Computed values

zinc gallate spinel, substitutional sodium impurity at the zinc site (Na_Zn), 1 out of 8 / r2SCAN+D3(BJ)-ATM / M_tot per cell: 0.945 Bohr magnetons / largest local magnetic moment (spin contribution): 0.071 Bohr magnetons
CaLa2ZrO6 (P21/c), S substituting for O (site 3 of 3), 1 in 24 / DFT-HSE06 / lattice constant a: 5.818 Å / b-axis length: 5.963 Å / unit-cell parameter c: 10.49 Å / mean dopant-site bond length (CN = 4): 2.663 Å / change in average atomic volume: 3.616 %
L21 TiCo2Al, substitutional rhenium impurity at the titanium site (Re_Ti), 1 out of 8 / r2SCAN+rVV10 / substitution energy E_sub: 1.3 eV
PdSi3P2 (P1), Ge substituting for Si (site 6 of 6), 1 in 18 / DFT-HSE06 (remark: doubtful: it includes the strain energy of another functional's geometry) / substitution energy E_sub: 0.4 eV
Sc2GeTe4(001) surface (P-1, #2), 19.2 Å thin film / r2SCAN+SOC / electron affinity χ: 4.7 eV
SrCo2PAs(100) surface (I4mm, #107), 3.8 Å thin film / PBEsol+SOC / work function: 4.6 eV
Ca3Ga2Ge2(010) surface (Immm, #71), 6.7 Å thin film / DFT-r2SCAN (remark: doubtful) / electronic DOS in a window of about ±0.2 eV centered on the Fermi energy: 0.465 states/eV per atom
CaAlSiO4F (C2/c, #15) / DFT-r2SCAN / theoretical largest energy gap near the Fermi level: 6.182 eV / theoretical energy gap between occupied and unoccupied states: 6.182 eV
Mg4Y5Zn (P4/mmm, #123) / DFT-HSE06 (remark: doubtful: it includes the strain energy of another functional's geometry) / formation energy from the elements: -0.2 eV atom⁻¹
chromium monoboride, (100)-oriented slab, ~9 Å thick, outermost Cr replaced by W / TM / work function: 5.0 eV
TeAsCl (P3m1, #156), 2D sheet, 1-layer-thick film / PET-MAD-S 1.6+D3(BJ) (machine-learned potential) / formation energy from the elements: -0.3 eV atom⁻¹
SrAu5Ga(100) surface (I-4m2, #119), 7.1 Å thin film / DFT (LDA) / work function: 4.8 eV
silver thioarsenate(100) surface (I-42m, #121), 8.4 Å thin film / DFT-r2SCAN / theoretical minimum direct energy gap: 1.030 eV
Nb6IrSn (Pm-3, #200), substitutional antimony impurity at the tin site (Sb_Sn), 1 out of 4 / DFT-PBEsol / substitution energy E_sub: -0.1 eV
Cd2Zn2Se3Te (R3m, #160), substitutional indium impurity at the cadmium site (In_Cd) (site 1 of 2), 1 out of 8 / DFT-HSE06 (remark: doubtful: it includes the strain energy of another functional's geometry) / substitution energy E_sub: 1.2 eV
SrCd2N2 (P-3m1, #164) / PET-MAD-S 1.6 (machine-learned potential) / average volume per atom: 17 Å³/atom
Sc2PdCu (P4/mmm, #123) / BEEF-vdW / electronic DOS in a window of about ±0.4 eV centered on the Fermi energy: 0.830 states/eV per atom
Sc6Fe3Zn3B2C (C2/m, #12) / DFT-r2SCAN / average volume per atom: 16 Å³/atom
YAlCO(11-20) surface (R-3m, #166), 5.2 Å thin film / N12 (remark: doubtful: it includes the strain energy of another functional's geometry) / surface energy σ: 1.9 J m⁻²
Sc3GaAl4N8 (Cm, #8), neutral nitrogen monovacancy (V_N) (site 2 of 8), 32 atoms per supercell / DFT-r2SCAN (remark: doubtful) / M_tot per cell: 0.500 Bohr magnetons / largest local magnetic moment (spin contribution): 0.053 Bohr magnetons
Ti3MoRh2(10-10) surface (P-3m1, #164), 11.3 Å thin film / DFT-PBEsol / electronic DOS in a window of about ±0.2 eV centered on the Fermi energy: 0.666 states/eV per atom
Pt2PdSi4 (R-3m, #166) / DFT-r2SCAN / theoretical bandgap energy: 0.0 eV
W2TiMoTe8 (P1, #1), neutral tungsten monovacancy (V_W), 24 atoms per supercell / DFT-HSE06 / electronic DOS in a window of about ±0.4 eV centered on the Fermi energy: 0.458 states/eV per atom
beta-K2SO4-type barium orthosilicate, substitutional antimony impurity at the silicon site (Sb_Si), 1 out of 4 / DFT-HSE06 (remark: doubtful) / theoretical largest energy gap near the Fermi level: 1.821 eV